The F_O–V_Mg center in MgO (0 charge state, total spin 1/2, approximate point group C_4v) was studied in HSE06 (remark: HSE06, which gave the structure, may spread the hole too far), where its net spin on all the F atoms equals 0.00 electrons, its net spin on all the Mg atoms equals -0.02 electrons and its net spin on all the O atoms equals 1.02 electrons.

The F_O–Ti_Zr center in m-ZrO2 (q = -1, S = 1, 3-coordinate O site, mean O–Zr distance 2.09 Å, near-C1 symmetry) was studied in r2SCAN on HSE06 geometries, where its net spin on all the F atoms equals 0.02 electrons, its net spin on all the O atoms equals 0.26 electrons, its net spin on all the Ti atoms equals 1.48 electrons and its net spin on all the Zr atoms equals 0.23 electrons.